| crystal | space group | functional | result |
|---|---|---|---|
| Sn3Si | Fmm2, orthorhombic | r²SCAN | mean Sn–neighbor distance (4 nearest neighbors) 2.764 Å |
| GeSn2N4 | Pm | GGA-PBEsol | mean Sn–neighbor distance (4 nearest neighbors) 2.035 Å |
| Sn2GeSi21 | Cm, monoclinic | GGA-PBEsol | mean Sn–neighbor distance (4 nearest neighbors) 2.531 Å; mean Ge–neighbor distance (4 nearest neighbors) 2.370 Å |
| Ge3Sn3N8 | C2, monoclinic | GGA-PBEsol | mean Sn–neighbor distance (4 nearest neighbors) 2.042 Å |
| Si4SnGe3 | Fmm2, orthorhombic | GGA-PBE | mean Sn–neighbor distance (4 nearest neighbors) 2.607 Å |
| Sn2GeSi3N8 | Pm, monoclinic | GGA-PBE | mean Sn–neighbor distance (4 nearest neighbors) 2.016 Å |
| Sn3Ge8Si3 | Cm | GGA-PBE | mean Sn–neighbor distance (4 nearest neighbors) 2.702 Å |
| SnSiO4 | P2, monoclinic | GGA-PBEsol | mean Sn–neighbor distance (4 nearest neighbors) 1.940 Å |
| SnGeSi6C8 | Cm, monoclinic | GGA-PBE | mean Sn–neighbor distance (4 nearest neighbors) 2.097 Å; mean Ge–neighbor distance (4 nearest neighbors) 1.970 Å |
| Sn2Si4C5Ge | Cm, monoclinic | r²SCAN | mean Sn–neighbor distance (4 nearest neighbors) 2.230 Å |
| Zn3SnO4 | Cm, monoclinic | r²SCAN | mean Sn–neighbor distance (4 nearest neighbors) 2.380 Å |
| SnHf2SiO8 | Pmm2, orthorhombic | GGA-PBE | mean Sn–neighbor distance (4 nearest neighbors) 1.938 Å |
| Sn3GeSi2N8 | Pm, monoclinic | GGA-PBE | mean Sn–neighbor distance (4 nearest neighbors) 2.037 Å |
| Sn2Ge3SiN8 | Pm | GGA-PBE | mean Sn–neighbor distance (4 nearest neighbors) 2.024 Å |
| SnSi3 | P1, triclinic | GGA-PBEsol | mean Sn–neighbor distance (4 nearest neighbors) 2.622 Å |
| SnGeSi4 | C2221, orthorhombic | r²SCAN | mean Sn–neighbor distance (4 nearest neighbors) 2.564 Å |
| SnSi4Ge11 | Pm | r²SCAN | mean Sn–neighbor distance (4 nearest neighbors) 2.553 Å; mean Si–neighbor distance (4 nearest neighbors) 2.427 Å |
| PbSnSi3Ge5 | Cm, monoclinic | r²SCAN | mean Sn–neighbor distance (4 nearest neighbors) 2.623 Å; mean Pb–neighbor distance (4 nearest neighbors) 2.682 Å |
| SnGeSi8C10 | Pm | GGA-PBEsol | mean Sn–neighbor distance (4 nearest neighbors) 2.076 Å; mean Ge–neighbor distance (4 nearest neighbors) 1.953 Å |
| GeSn5N8 | Pm, monoclinic | GGA-PBE | mean Sn–neighbor distance (4 nearest neighbors) 2.055 Å |
| Sn2MgGeO4 | Pm, monoclinic | rVV10 | mean Sn–neighbor distance (4 nearest neighbors) 2.251 Å; mean Ge–neighbor distance (4 nearest neighbors) 2.117 Å |